solid Ti(C8H9)(C7H7) (C8H9 has SMILES C=CCc1ccc[cH-]1, C7H7 has SMILES C1=CC=C[CH-]C=C1), molecular crystal, space group P21/c, 4 formula units per primitive cell, hypothetical packing copied from the Zr analogue, an ordered model of a disordered crystal by rev-vdW-DF2 (remark: this method missed its lab check on differences between like compounds; this functional's sublimation energies depend on the pseudopotentials) → energy of sublimation in the static-lattice approximation 112.0 kJ/mol, enthalpy of sublimation at 298 K, estimated as the static sublimation energy minus 2RT 107.0 kJ/mol, negative of the intermolecular contribution to the lattice energy (−U<sub>inter</sub>) 116.5 kJ/mol, conformational energy change from the in-crystal to the relaxed gas-phase geometry -4.6 kJ/mol
direct conversion of solid Mo<sub>2</sub>Cl<sub>10</sub> into Mo<sub>2</sub>Cl<sub>10</sub> vapor, molecular crystal, space group Pnma, Z = 4 by r2SCAN+rVV10//rev-vdW-DF2 (remark: the same calculation in rev-vdW-DF2 missed its lab check on differences between like compounds; the crystal's electronic state is unsure) → energy of sublimation in the static-lattice approximation 132.2 kJ/mol, ΔH<sub>sub</sub>(298 K) 127.4 kJ/mol
sublimation Mo2(iPr-amd)2(OAc)2(s) → Mo2(iPr-amd)2(OAc)2(g), P-1 phase, molecular solid, 1 formula unit in each primitive cell by PBE0-D4//rev-vdW-DF2 (remark: the same calculation in rev-vdW-DF2 missed its lab check on differences between like compounds) → energy of sublimation in the static-lattice approximation 145.2 kJ/mol, enthalpy of sublimation at 298 K, estimated as the static sublimation energy minus 2RT 140.2 kJ/mol, dispersion component (D4) of the static energy of sublimation 176.6 kJ/mol
solid Ga2(NEt2)2(tBu)Cl3, molecular crystal, space group P21/c, 4 formula units per primitive cell by r2SCAN+rVV10//rev-vdW-DF2 (remark: the same calculation in rev-vdW-DF2 missed its lab check on differences between like compounds) → energy of sublimation in the static-lattice approximation 132.7 kJ/mol, enthalpy of sublimation at 298 K, estimated as the static sublimation energy minus 2RT 127.8 kJ/mol
solid Nb(C9H20N3)(NMe2)4 (C9H20N3 has SMILES CCN=C([N-]C(C)(C)C)N(C)C), hypothetical molecular crystal isostructural with its tantalum counterpart, space group P21/c, 4 formula units per primitive cell by r2SCAN-D4//rev-vdW-DF2 (remark: the same calculation in rev-vdW-DF2 missed its lab check on differences between like compounds) → energy of sublimation in the static-lattice approximation 109.3 kJ/mol, ΔH<sub>sub</sub>(298 K) 106.6 kJ/mol, dispersion component (D4) of the static energy of sublimation 77.7 kJ/mol
sublimation 1/2 Hf2(hmds)2(NMe2)4Cl2(s) → HfC10ClH30N3Si2(g), molecular crystal, space group C2/c, Z = 2 in the primitive cell by r2SCAN-D4//rev-vdW-DF2 (remark: the same calculation in rev-vdW-DF2 missed its lab check on differences between like compounds) → energy of sublimation in the static-lattice approximation 107.3 kJ/mol, enthalpy of sublimation at 298 K, estimated as the static sublimation energy minus 2RT 102.3 kJ/mol
solid Ga(NH3)Cl3, molecular crystal, space group Pbca, 8 formula units per primitive cell, hypothetical packing copied from the Al analogue by PBE0-D4//rev-vdW-DF2 (remark: the same calculation in rev-vdW-DF2 missed its lab check on differences between like compounds; a free molecule has an imaginary mode) → energy of sublimation in the static-lattice approximation 118.9 kJ/mol, ΔH<sub>sub</sub>(298 K) 113.9 kJ/mol, dispersion component (D4) of the static energy of sublimation 66.0 kJ/mol
solid Hf(C8H11)2Cl2 (C8H11 has SMILES Cc1c[c-](C)cc1C), molecular crystal, space group C2/c, 2 formula units per primitive cell, hypothetical packing copied from the Zr analogue by rev-vdW-DF2 (remark: this method missed its lab check on differences between like compounds; this functional's sublimation energies depend on the pseudopotentials) → energy of sublimation in the static-lattice approximation 136.7 kJ/mol, enthalpy of sublimation at 298 K, estimated as the static sublimation energy minus 2RT 131.8 kJ/mol, negative of the intermolecular contribution to the lattice energy (−U<sub>inter</sub>) 147.6 kJ/mol, conformational energy change from the in-crystal to the relaxed gas-phase geometry -10.9 kJ/mol
solid Bi(C7H14NS2)3 (C7H14NS2 has SMILES CCCCN(CC)C(=S)[S-]), molecular crystal, space group P-1, 2 formula units per primitive cell by PBE0-D4//rev-vdW-DF2 (remark: the same calculation in rev-vdW-DF2 missed its lab check on differences between like compounds) → energy of sublimation in the static-lattice approximation 234.1 kJ/mol, enthalpy of sublimation at 298 K, estimated as the static sublimation energy minus 2RT 229.2 kJ/mol, dispersion component (D4) of the static energy of sublimation 217.9 kJ/mol
solid Co(acac)(tfac)2, molecular solid, SG P212121, 4 f.u./primitive cell by PBE0-D4//rev-vdW-DF2 (remark: the same calculation in rev-vdW-DF2 missed its lab check on differences between like compounds) → energy of sublimation in the static-lattice approximation 118.8 kJ/mol, enthalpy of sublimation at 298 K, estimated as the static sublimation energy minus 2RT 113.9 kJ/mol, dispersion component (D4) of the static energy of sublimation 115.8 kJ/mol
solid Ga(hfac)(Me)2, ordered model of a disordered molecular solid, space group I41/a, 8 formula units in the primitive cell, assumed isostructural with the indium analog by r2SCAN+rVV10//rev-vdW-DF2 (remark: the same calculation in rev-vdW-DF2 missed its lab check on differences between like compounds) → energy of sublimation in the static-lattice approximation 81.8 kJ/mol, enthalpy of sublimation at 298 K, estimated as the static sublimation energy minus 2RT 76.9 kJ/mol
solid Rh(hfac)3, molecular crystal, space group P21/c, 4 formula units per primitive cell, hypothetical packing copied from the Cr analogue by r2SCAN+rVV10//rev-vdW-DF2 (remark: the same calculation in rev-vdW-DF2 missed its lab check on differences between like compounds) → energy of sublimation in the static-lattice approximation 155.0 kJ/mol, enthalpy of sublimation at 298 K, estimated as the static sublimation energy minus 2RT 150.0 kJ/mol
solid Hf(C6H10NO)2(NEt2)2 (C6H10NO has SMILES CN=C(C)C=C(C)[O-]), hypothetical molecular crystal isostructural with its zirconium counterpart, space group C2/c, 2 formula units per primitive cell by rev-vdW-DF2 (remark: this method missed its lab check on differences between like compounds; this functional's sublimation energies depend on the pseudopotentials) → energy of sublimation in the static-lattice approximation 134.9 kJ/mol, enthalpy of sublimation at 298 K, estimated as the static sublimation energy minus 2RT 129.9 kJ/mol, negative of the intermolecular contribution to the lattice energy (−U<sub>inter</sub>) 140.5 kJ/mol, conformational energy change from the in-crystal to the relaxed gas-phase geometry -5.6 kJ/mol
sublimation Ga2(C4H7O2)2(Et)4(s) → Ga2(C4H7O2)2(Et)4(g) (C4H7O2 has SMILES CC(=O)C(C)[O-]), ordered model of a disordered molecular solid, space group P-1, 2 formula units in the primitive cell, assumed isostructural with the aluminum analog by r2SCAN-D4//rev-vdW-DF2 (remark: the same calculation in rev-vdW-DF2 missed its lab check on differences between like compounds) → energy of sublimation in the static-lattice approximation 124.8 kJ/mol, enthalpy of sublimation at 298 K, estimated as the static sublimation energy minus 2RT 119.8 kJ/mol, dispersion component (D4) of the static energy of sublimation 76.9 kJ/mol
solid Gd(C12H22NO2)3 (C12H22NO2 has SMILES CCC(C=C([O-])C(C)(C)C)=NCCOC), molecular crystal, space group P-1, 2 formula units per primitive cell, hypothetical packing copied from the Nd analogue by r2SCAN-D4//rev-vdW-DF2 (remark: the same calculation in rev-vdW-DF2 missed its lab check on differences between like compounds) → energy of sublimation in the static-lattice approximation 159.3 kJ/mol, enthalpy of sublimation at 298 K, estimated as the static sublimation energy minus 2RT 154.3 kJ/mol, dispersion component (D4) of the static energy of sublimation 121.5 kJ/mol
solid Mo(C5H8N2)2(C5H7N2)2(NtBu)2 (C5H8N2 has SMILES Cc1cc(C)[nH]n1, C5H7N2 has SMILES Cc1cc(C)[n-]n1), molecular crystal, space group Pc, 2 formula units per primitive cell by r2SCAN-D4//rev-vdW-DF2 (remark: the same calculation in rev-vdW-DF2 missed its lab check on differences between like compounds) → energy of sublimation in the static-lattice approximation 155.3 kJ/mol, enthalpy of sublimation at 298 K, estimated as the static sublimation energy minus 2RT 150.3 kJ/mol, dispersion component (D4) of the static energy of sublimation 110.6 kJ/mol
sublimation 1/8 Li8(OtBu)8(s) → LiC4H9O(g), I-4 phase, molecular solid, 1 formula unit in each primitive cell by r2SCAN+rVV10//rev-vdW-DF2 (remark: the same calculation in rev-vdW-DF2 missed its lab check on differences between like compounds; the crystal's structure is less sure, from a coarse mesh) → energy of sublimation in the static-lattice approximation 224.6 kJ/mol, ΔH<sub>sub</sub>(298 K) 219.7 kJ/mol
solid Re(CO)5Br, molecular crystal, space group Pnma, 4 formula units per primitive cell by r2SCAN-D4//rev-vdW-DF2 (remark: the same calculation in rev-vdW-DF2 missed its lab check on differences between like compounds) → energy of sublimation in the static-lattice approximation 92.0 kJ/mol, ΔH<sub>sub</sub>(298 K) 87.2 kJ/mol, dispersion component (D4) of the static energy of sublimation 47.3 kJ/mol
solid Ga(iPr-guan)2(NMe2), molecular crystal, space group P21/c, 4 formula units per primitive cell by r2SCAN+rVV10//rev-vdW-DF2 (remark: the same calculation in rev-vdW-DF2 missed its lab check on differences between like compounds) → energy of sublimation in the static-lattice approximation 134.8 kJ/mol, enthalpy of sublimation at 298 K, estimated as the static sublimation energy minus 2RT 129.9 kJ/mol
W(C<sub>6</sub>H<sub>6</sub>)<sub>2</sub>(cr), molecular crystal, space group Pa-3, 4 formula units per primitive cell, hypothetical packing copied from the Cr analogue by PBE0-D4//rev-vdW-DF2 (remark: the same calculation in rev-vdW-DF2 missed its lab check on differences between like compounds; the crystal wasn't fully relaxed) → energy of sublimation in the static-lattice approximation 89.8 kJ/mol, ΔH<sub>sub</sub>(298 K) 84.8 kJ/mol, dispersion component (D4) of the static energy of sublimation 102.5 kJ/mol
sublimation Cu2(C8H17N2O)2(s) → Cu2(C8H17N2O)2(g) (C8H17N2O has SMILES COC(=NC(C)C)[N-]C(C)C), molecular crystal, space group P-1, Z = 4 in the primitive cell by r2SCAN+rVV10//rev-vdW-DF2 (remark: the same calculation in rev-vdW-DF2 missed its lab check on differences between like compounds) → energy of sublimation in the static-lattice approximation 152.0 kJ/mol, enthalpy of sublimation at 298 K, estimated as the static sublimation energy minus 2RT 147.1 kJ/mol
sublimation 1/2 Ga2(C8H15N2)2(Me)4(s) → GaC10H21N2(g) (C8H15N2 has SMILES CC(C)(C)N=C1CCC[N-]1), hypothetical molecular crystal isostructural with its aluminum counterpart, space group P21/c, 4 formula units per primitive cell by rev-vdW-DF2 (remark: this method missed its lab check on differences between like compounds; this functional's sublimation energies depend on the pseudopotentials) → energy of sublimation in the static-lattice approximation 110.6 kJ/mol, enthalpy of sublimation at 298 K, estimated as the static sublimation energy minus 2RT 105.6 kJ/mol
SbBr<sub>3</sub>(cr), molecular crystal, space group Pnma by rev-vdW-DF2 (remark: this method missed its lab check on differences between like compounds; the crystal's bond lengths may be wrong, to judge by measurements; this functional's sublimation energies depend on the pseudopotentials) → energy of sublimation in the static-lattice approximation 87.6 kJ/mol, ΔH<sub>sub</sub>(298 K) 82.7 kJ/mol, negative of the intermolecular contribution to the lattice energy (−U<sub>inter</sub>) 106.3 kJ/mol, conformational energy change from the in-crystal to the relaxed gas-phase geometry -18.8 kJ/mol
solid Ru(cod)(C7H7F) (C7H7F has SMILES Cc1ccc(F)cc1), molecular crystal, P21/c, Z = 4 (primitive cell), ordered model of the disordered structure by r2SCAN+rVV10//rev-vdW-DF2 (remark: the same calculation in rev-vdW-DF2 missed its lab check on differences between like compounds) → energy of sublimation in the static-lattice approximation 120.3 kJ/mol, enthalpy of sublimation at 298 K, estimated as the static sublimation energy minus 2RT 115.3 kJ/mol
solid Ga(C8H20N3)Cl2 (C8H20N3 has SMILES CN(C)CC[N-]CCN(C)C), molecular crystal, P21/c, Z = 4 (primitive cell), ordered model of the disordered structure by r2SCAN+rVV10//rev-vdW-DF2 (remark: the same calculation in rev-vdW-DF2 missed its lab check on differences between like compounds) → energy of sublimation in the static-lattice approximation 109.0 kJ/mol, enthalpy of sublimation at 298 K, estimated as the static sublimation energy minus 2RT 104.1 kJ/mol
solid Sn(tBu)2(S2CNMe2)Cl, molecular crystal, P21/c, Z = 4 (primitive cell), ordered model of the disordered structure by PBE0-D4//rev-vdW-DF2 (remark: the same calculation in rev-vdW-DF2 missed its lab check on differences between like compounds) → energy of sublimation in the static-lattice approximation 118.6 kJ/mol, enthalpy of sublimation at 298 K, estimated as the static sublimation energy minus 2RT 113.6 kJ/mol, dispersion component (D4) of the static energy of sublimation 118.5 kJ/mol
solid C12H28GeO4 (SMILES CC(C)[O][Ge]([O]C(C)C)([O]C(C)C)[O]C(C)C), molecular crystal, space group I41/a, 2 formula units per primitive cell by r2SCAN-D4//rev-vdW-DF2 (remark: the same calculation in rev-vdW-DF2 missed its lab check on differences between like compounds) → energy of sublimation in the static-lattice approximation 93.7 kJ/mol, ΔH<sub>sub</sub>(298 K) 89.6 kJ/mol, dispersion component (D4) of the static energy of sublimation 63.5 kJ/mol
solid Hf(C8H13O3)2(OiPr)2 (C8H13O3 has SMILES CC([O-])=CC(=O)OC(C)(C)C), molecular crystal, space group C2/c, 2 formula units per primitive cell by r2SCAN-D4//rev-vdW-DF2 (remark: the same calculation in rev-vdW-DF2 missed its lab check on differences between like compounds) → energy of sublimation in the static-lattice approximation 122.2 kJ/mol, ΔH<sub>sub</sub>(298 K) 118.6 kJ/mol, dispersion component (D4) of the static energy of sublimation 86.0 kJ/mol
solid Ga(C2H6Se)Cl3 (C2H6Se has SMILES C[Se]C), molecular crystal, space group Pbcm, 4 formula units per primitive cell by PBE0-D4//rev-vdW-DF2 (remark: the same calculation in rev-vdW-DF2 missed its lab check on differences between like compounds) → energy of sublimation in the static-lattice approximation 106.1 kJ/mol, ΔH<sub>sub</sub>(298 K) 100.6 kJ/mol, dispersion component (D4) of the static energy of sublimation 86.0 kJ/mol
solid Ru(C10H14)(C10H8) (C10H14 has SMILES CC1=CCC2C=CCC1C2, C10H8 has SMILES c1ccc2ccccc2c1), molecular crystal, space group P21/c, Z = 4 in the primitive cell by rev-vdW-DF2 (remark: this method missed its lab check on differences between like compounds; this functional's sublimation energies depend on the pseudopotentials) → energy of sublimation in the static-lattice approximation 128.0 kJ/mol, enthalpy of sublimation at 298 K, estimated as the static sublimation energy minus 2RT 123.0 kJ/mol, negative of the intermolecular contribution to the lattice energy (−U<sub>inter</sub>) 131.0 kJ/mol, conformational energy change from the in-crystal to the relaxed gas-phase geometry -3.0 kJ/mol
the sublimation ZrF4(s) → ZrF4(g), framework structure, space group P42/m, 8 formula units per primitive cell by r2SCAN+rVV10//rev-vdW-DF2 (remark: the same calculation in rev-vdW-DF2 missed its lab check on differences between like compounds) → energy of sublimation in the static-lattice approximation 261.7 kJ/mol, ΔH<sub>sub</sub>(298 K) 257.3 kJ/mol
solid Zn(C8H14NO2)2 (C8H14NO2 has SMILES CCCN=C(C)C=C([O-])OC), molecular crystal, space group P-1, Z = 2 in the primitive cell by rev-vdW-DF2 (remark: this method missed its lab check on differences between like compounds; this functional's sublimation energies depend on the pseudopotentials) → energy of sublimation in the static-lattice approximation 147.3 kJ/mol, ΔH<sub>sub</sub>(298 K) 143.5 kJ/mol, negative of the intermolecular contribution to the lattice energy (−U<sub>inter</sub>) 159.0 kJ/mol, conformational energy change from the in-crystal to the relaxed gas-phase geometry -11.7 kJ/mol